W$_3$NbTa in I4mm, (110) surface, t$_{film}$ = 4.6 Å
functional: DFT (PBE)
work function: 4.53 eV

AlGa$_2$P$_2$Sb in P3m1, Ge substituting for P (next to 1 Al and 3 Ga), substitution level 1/8
functional: WC
remark: doubtful: it includes the strain energy of another functional's geometry
substitution energy: 0.92 eV